According to r²SCAN, ZnAuZr [P-6m2] has a zirconium electric field gradient (Vzz) of -2.16 ×10²¹ V/m², a Zr quadrupolar asymmetry parameter ηQ of 0.00, an abs(CQ) for Zr of 9.19 MHz, a max. NQR freq. (Zr) of 2.76 MHz, a zinc electric field gradient (Vzz) of 7.94 ×10²¹ V/m² and a Zn quadrupolar asymmetry parameter ηQ of 0.00. At the r²SCAN level, Sn3AlLa3 [C2/m] shows a La 5d partial density of states at the Fermi level per eV per La atom of 1.02, a La 4f partial density of states at the Fermi level per eV per La atom of 0.088, an Al 3p partial density of states at the Fermi level per eV per Al atom of 0.24, a Sn 5s partial density of states at the Fermi level per eV per Sn atom of 0.022 and a Sn 5p partial density of states at the Fermi level per eV per Sn atom of 0.32. At the r²SCAN level, PtRuMnV [Pmmm] shows a bulk resistivity times mean free path along the axis where the product is largest of 8.45 ×10⁻¹⁶ Ω m² and a charge-current spin polarization Pj of -22 %. At the r²SCAN level, ZnTlKF6 [P-31c] shows an average volume per atom of 17.0 A^3/atom. According to r²SCAN shifted to the HSE06 gap, Tl3Sc2VS6 [C2/m] has a RI at 589 nm (along b) of 2.85, a refractive index at 589 nm in a direction 27° from the a axis of 2.87 and a refractive index (589 nm, 43° from c) of 3.13. According to r²SCAN, AlRu3Ta2 [P4/mmm] (remark: metallic, and in good metals electrons carry most of the heat) has a bulk-to-shear modulus ratio of 2.58, a longitudinal sound velocity of 5.44 km s⁻¹, a transverse acoustic velocity of 2.75 km s⁻¹, a vm of 3.08 km s⁻¹, a TD of 373 K and a lower limit of lattice thermal conductivity of 1.0 W m⁻¹ K⁻¹. At the r²SCAN level, Zn3ZrY [Cmcm] shows a Zn–Zn nearest-neighbor distance of 2.49 Å, a nearest-neighbour bond length d(Zr–Zn) of 2.86 Å and a nearest-neighbour bond length d(Y–Zn) of 3.03 Å. At the r²SCAN+rVV10 level, C11H12N4O8Zn2 [P-1] shows a hole effective mass at 18° from the normal to the ab plane of 3.1 m_0, a valence-band hole effective mass at an angle of 16° to a of 16 m_0 and a hole effective mass mh* at 4° from the b* axis of 27 m_0. According to r²SCAN+rVV10, Ag2CaSiTe4 [I-42m] has an average QTAIM atomic volume of Ag of 25.4 Å^3, an average QTAIM atomic volume of Ca of 17.6 Å^3, an average QTAIM atomic volume of Si of 15.8 Å^3 and an average QTAIM atomic volume of Te of 43.6 Å^3. At the r²SCAN level, AgSr4N [P21/c] shows an average QTAIM atomic volume of Sr of 31.0 Å^3, an average QTAIM atomic volume of Ag of 66.4 Å^3 and an average QTAIM atomic volume of N of 26.9 Å^3. At the r²SCAN level, NiMg2Ge2 [C2/m] shows a wavelength of the reflectance dip of 610 nm and a reflectivity at the dip wavelength of 46 %. According to r²SCAN, half-Heusler SnPtU has an electron occupation of the 5s subshell per tin atom of 1.3, a Sn 5s-band center vs. EF (occupied states) of -7.44 eV, an electron occupation of the 5p subshell per tin atom of 2.7 and a Sn 5p-band center vs. EF (occupied states) of -2.49 eV.